Calculations on a neutral Ca vacancy in CaZnIn in Pnma (24-atom cell) with HSE06 hybrid DFT yield an electronic density of states near the Fermi level (within about 0.4 eV) of 0.371 states/eV per atom.

With r2SCAN+rVV10, we obtain for a Fe(Pt) center (next to 8 Al and 2 Cu) in intermetallic RuPt2CuAl8 in P422 (1/8 substitution) (remark: doubtful: the cells may differ in a second way, such as a distortion that only some of them made, so their differences needn't come from the stated change) an electronic density of states near the Fermi level (within about 0.4 eV) of 0.366 states/eV per atom.

With DFT (PBEsol), we obtain for a V(O)^× center in CaCoTeO6 in P312 (supercell of 27 atoms) an electronic density of states near the Fermi level (within about 0.4 eV) of 0.465 states/eV per atom, a spin polarization near E_F of -44.13 %, a net spin magnetisation per cell of 2.999 Bohr magnetons and a largest local magnetic moment (spin contribution) of 1.597 Bohr magnetons.

With HSE06 hybrid DFT, we obtain for a Nb(V) center in zirconium vanadium boride (ZrV2B2) in I4/mmm (1/10 substitution) an electronic density of states near the Fermi level (within about 0.4 eV) of 0.373 states/eV per atom.